Task: estimate the r²SCAN result for the (0 0 1) face of Ti₂NbSn (Cmcm) (7.1 Å thick film).
Answer: avg. NN distance rNN 2.767 Å, separation of the film's two opposite outermost atomic planes 5.228 Å and closest atom–atom distance 2.722 Å

Task: estimate the PBEsol+SOC result for NpAsS (P4/nmm) (remark: doubtful: differences from other cells or methods may come from unequal k-meshes, smearings or other settings).
Answer: mean density of states in a window of roughly ±0.2 eV centred on EF 1.833 states/eV per atom, maximum site-projected spin moment 3.051 μ_B and maximum on-site orbital magnetic moment (absolute value) 2.261 μ_B